DFT results

Crystal  Space group  Method  Computed band gap [eV]
Na2YCuSe3  P63/mmc  HSE06  1.43